With HSE, we obtain for cubic RbK2P (Fm-3m) a calculated VBM–CBM gap of 1.81 eV. Calculations on monoclinic Ba2PbSbAs (P21/m) with r²SCAN+rVV10 yield an arsenic electric field gradient (Vzz) of 16.4 ×10²¹ V/m², an EFG asymmetry parameter η at the As site of 0.14, a magnitude of the As quadrupole coupling constant of 123 MHz and a position of the highest-frequency peak in the arsenic NQR spectrum of 61.7 MHz. Calculations on rhombohedral Tl3Sc3TiSe8 (R-3m) with r²SCAN+rVV10 yield an avg. Bader charge (Tl) of 0.60 e, an avg. Bader charge (Sc) of 1.79 e, an avg. Bader charge (Ti) of 1.78 e and an avg. Bader charge (Se) of -1.12 e. With r²SCAN + spin-orbit coupling, we obtain for K3PdIn3O8 (R-3m) a VB spin splitting of 0.00 meV, a valence-band spin-splitting strength αv of 0.00 eV Å, a conduction-electron spin splitting of 0.00 meV and a spin-splitting strength α in the conduction band of 0.00 eV Å. With r²SCAN+rVV10, we obtain for monoclinic Rb2Ce3S6 (C2/m) a 4p orbital population per Rb atom (occupied states) of 6.0, a mean energy of the filled rubidium 4p states measured from the Fermi level of -11.17 eV, a 5d orbital population per Ce atom (occupied states) of 1.9, a 4f orbital population per Ce atom (occupied states) of 1.1, a mean energy of the filled cerium 4f states measured from the Fermi level of -0.65 eV and a 3p orbital population per S atom (occupied states) of 4.7. With r²SCAN+rVV10, we obtain for trigonal BaSrAg2As2 (P-3m1) a mean Ba Bader volume of 26.8 Å³, a mean Sr Bader volume of 19.0 Å³, a mean Ag Bader volume of 23.8 Å³ and a mean As Bader volume of 30.7 Å³. Calculations on orthorhombic CuMnPdO4 (Imma) with r²SCAN+U yield a B/G ratio of 3.39, a longitudinal elastic wave velocity (vl) of 6.06 km s⁻¹, a sound velocity vT (shear mode) of 2.79 km s⁻¹, an average speed of sound of 3.14 km s⁻¹, a Debye temp. of 421 K and a glass limit of κ_lat of 1.3 W m-1 K-1. Calculations on IrPtGe2 (P21/m) with r²SCAN yield a mean Ir Bader volume of 18.5 Å³, a mean Pt Bader volume of 19.2 Å³ and a mean Ge Bader volume of 13.1 Å³.